r2SCAN meta-GGA gives KAlSnO4 in P31c a volume per atom of 17.4 Å^3/atom. DFT (PBE) predicts that trigonal Ga₃Al₂BN₆ in P3m1 (on the lattice of Sc3Al2BN6) has a nearest-neighbor distance averaged over all atoms of 1.912 angstrom and an average nearest-neighbor distance at the 4-coordinate Ga site of 2.019 angstrom. DFT (PBEsol) predicts that tetragonal potassium chloropalladite in P4/mmm (+3.6% biaxial strain in the (100) plane) (remark: doubtful) has a hole effective mass mh* harmonically averaged over directions of 5.672 mₑ. DFT (PBE) predicts that BaSr2Ti3O9 in P-3m1 has a unit-cell parameter a of 5.609 angstrom, a unit-cell edge length c of 6.864 angstrom, a theoretical density of 5.330 g/cc and a nearest-neighbor distance averaged over all atoms of 2.141 angstrom. DFT (PBE) gives theta-CuGa₂ (+0.5% uniaxial strain along [110]) a strain averaged over the two transverse directions of -0.102 %. PBE+D3(BJ) gives tetragonal CuBi₂ in I4/mmm a density of states N(E) averaged over approximately EF ± 0.2 eV of 0.530 states/eV per atom and a mean magnitude of the group velocity on the Fermi surface of 8.767 10⁵ m/s. DFT (PBE) gives cubic Ta₇Nb in Im-3m a density of states N(E) averaged over approximately EF ± 0.2 eV of 1.406 states/eV per atom, an isotropic shear modulus μ (Hill approximation) of 58.76 GPa, a polycrystalline Young's modulus (Hill) of 159.9 GPa, a second-order elastic constant C11 of 257.6 GPa, a second-order elastic constant C12 of 159.0 GPa and a second-order elastic constant C44 of 66.09 GPa. DFT (PBE) predicts that a sheet of GeO (remark: without LO-TO splitting) has a highest optical phonon frequency at Γ of 543 1/cm. DFT (PBEsol) gives cubic calcium titanium trioxide a relative total energy (P4mm phase taken as zero) of 14.76 meV/atom. HSE06 hybrid DFT predicts that a two-dimensional structure of MoTeSe has a calculated energy band gap of 1.65 eV. Measurements on Si (P63/mmc) find a = 3.8, c = 6.28 Å (δ-Si, α-La type, decompressed from β-Si). Measurements on Si (Fd-3m) find a density of 2.33 g/cm³ (bulk). DFT (PBEsol) gives hexagonal diamond elemental silicon in P6₃/mmc a theoretical density of 2.328 g/cc, a nearest-neighbor distance averaged over all atoms of 2.348 angstrom, a unit-cell parameter a of 3.826 angstrom, a unit-cell edge length c of 6.322 angstrom and an average nearest-neighbor distance at the 4-coordinate Si site of 2.352 angstrom. PET-MAD-S 1.6 (machine-learned potential) predicts that MgZnF4 in Cmmm (+1.6% uniaxial strain along [010], other dimensions held) (remark: without LO-TO splitting) has a highest optical phonon frequency at Γ of 510 1/cm. MACE-MPA-0 (machine-learned potential) predicts that orthorhombic Th₂FeN₃ in Immm has a ΔEf of -1.35 eV atom⁻¹. MACE-MPA-0 (machine-learned potential) gives hexagonal Ni₂AgIn in P-6m2 a ΔEf of 0.08 eV atom⁻¹. As measured, CsPbCl3 (Pm-3m) has a density of 4.168 g/cm³ (cubic perovskite, 323 K, X-ray density) and a = 5.599 Å (cubic perovskite, above 47 C). DFT (PBEsol) gives cubic CsPbCl3 in Pm-3m a theoretical density of 4.181 g/cc, a nearest-neighbor distance averaged over all atoms of 3.042 angstrom, a unit-cell parameter a of 5.618 angstrom and an average nearest-neighbor distance at the 2-coordinate Cl site of 2.809 angstrom. DFT (PBEsol) predicts that cubic Cs₂CdPbBr₆ in Fm-3m (+1% biaxial strain in the (001) plane) has a calculated direct gap Eg,dir of 2.484 eV.